DFT results

## clean Ag(111), ordered monolayer of the thiol C6HF5S (R-SH → RS* + ½ H2, R = pentafluorophenyl), 3.47 molecules per nm², 2 per cell
optB88-vdW on rev-vdW-DF2 geometries results
remark: this kind of calculation missed its lab check; without the metal adatoms that real thiolates bind; such changes were mostly too negative; noisy by about 0.05 eV
coating-induced work function change: 1.00 eV

## amorphous SiO2 with 4.1 OH per nm², reaction O-H* + O-Ti(OEt)3* → (O)2Ti(OEt)2* + EtOH (later ligand exchange; following O-H* + Ti(OEt)4 → O-Ti(OEt)3* + EtOH; the grafted Ti is bonded to one O of the surface), 1.45 nm² cell
r²SCAN+rVV10 results
remark: may be largely strain; one patch of a glass that a learned potential made
ΔZPE of the reaction to the separated products: -0.04 eV